At the the study of a defect (r2SCAN+rVV10, against HSE06's band edges, with one trapped carrier's self-interaction removed) level, sodium incorporated on the cadmium sublattice in ordered CdTe0.25Se0.75 [Pmm2, no. 25] shows a ΔE_f of the defect at midgap under optimal growth conditions for its formation of 0.82 eV.
At the the study of a defect (r2SCAN+rVV10, against HSE06's band edges) level, an argon interstitial defect in ordered InAs0.75P0.25 [Pmm2, no. 25] shows a ΔE_f of the defect at midgap under optimal growth conditions for its formation of 3.15 eV and an interstitial formation energy at mid-gap (elemental reference) of 3.15 eV.
At the the study of a defect (r2SCAN+rVV10, against HSE06's band edges) level, silver incorporated on the zinc sublattice in ordered Cd0.5Zn0.5Te [I-42d, no. 122] shows a ΔE_f of the defect at midgap under optimal growth conditions for its formation of 0.14 eV.
According to the study of a defect (r2SCAN, against HSE06's band edges), a nitrogen interstitial defect in β′-Mg9Si5 has a ΔE_f of the defect at midgap under optimal growth conditions for its formation of 1.82 eV and an interstitial formation energy at mid-gap (elemental reference) of -0.76 eV.
At the the study of a defect (r2SCAN+rVV10, against HSE06's band edges) level, Li on Sn's site in SnO [Pmn21] shows a ΔE_f of the defect at midgap under optimal growth conditions for its formation of 0.82 eV.
According to the study of a defect (r2SCAN+rVV10, against HSE06's band edges), tin incorporated on the selenium sublattice in ordered CdSe0.75S0.25 [Pmn21, no. 31] has a ΔE_f of the defect at midgap under optimal growth conditions for its formation of 2.11 eV.
At the the study of a defect (r2SCAN, against HSE06's band edges) level, tantalum incorporated on the bismuth sublattice in triclinic BiNbO4 shows a ΔE_f of the defect at midgap under optimal growth conditions for its formation of -0.02 eV.
According to the study of a defect (r2SCAN, against HSE06's band edges), a hydrogen interstitial defect in monoclinic Cu2GeS3 has a ΔE_f of the defect at midgap under optimal growth conditions for its formation of 1.66 eV.
At the the study of a defect (r2SCAN, against HSE06's band edges) level, an antimony interstitial defect in BeCN2 [I-4m2, no. 119] shows a ΔE_f of the defect at midgap under optimal growth conditions for its formation of 7.34 eV and an interstitial formation energy at mid-gap (elemental reference) of 7.34 eV.
At the the study of a defect (r2SCAN+rVV10, against HSE06's band edges) level, a chlorine interstitial defect in AgCuInGaTe4 [I-4, no. 82] shows a ΔE_f of the defect at midgap under optimal growth conditions for its formation of 2.01 eV and an interstitial formation energy at mid-gap (elemental reference) of 0.46 eV.
At the the study of a defect (r2SCAN, against HSE06's band edges) level, titanium incorporated on the bismuth sublattice in α-BiTaO4 shows a ΔE_f of the defect at midgap under optimal growth conditions for its formation of 1.42 eV.
At the the study of a defect (r2SCAN+rVV10, against HSE06's band edges) level, a hydrogen interstitial defect in ordered Ga0.2Al0.8Sb [Imm2, no. 44] shows a ΔE_f of the defect at midgap under optimal growth conditions for its formation of 1.69 eV.